Simulation summary

- SiO2 on (111) silicon, Si atom (bonded to 3 O at 1.62 to 1.64 Å and 1 Si at 2.45 Å; 1.3 Å from the defect's centre; 6.1 Å into the amorphous SiO2 from the interface) at an O vacancy (charge 0; 5.6 Å into the amorphous SiO2 from the interface) in a stack: HSE06 ΔSCF (remark: atoms' shifts narrowly missed their lab check; one small model of the interface; the frozen core made Si's shifts 12% too large in test molecules) Si 2p chemical shift relative to the same atom in the absence of the defect -0.73 eV